First-principles data

BaAuInO₄ [P2₁/m] / DFT (r2SCAN) / ΔEf -1.66 eV/atom
MgAl₂SbAsSe₄ [P3m1] / r²SCAN+rVV10 / ΔEf -0.87 eV/atom
SrLa₂Fe₂O₇ [I4mm] / r²SCAN+U / bulk modulus 161 GPa
SrZnO [P4/nmm] / DFT (r2SCAN) / ΔEf -1.83 eV/atom
Ag₂CrSi [F-43m] / DFT (r2SCAN) / calculated bandgap energy 0.00 eV
Mg₅Mo₂O₈ [P-3] / r²SCAN+U / bulk modulus 166 GPa
Ti₂N₂S [P-3m1] / DFT (r2SCAN) / ΔEf -1.59 eV/atom
SrRu2Te5 [P21/c] / DFT (r2SCAN) / density 7.12 g/cm³ / energy above the convex hull of competing phases 53 meV atom⁻¹ / atomisation energy per atom 3.97 eV/atom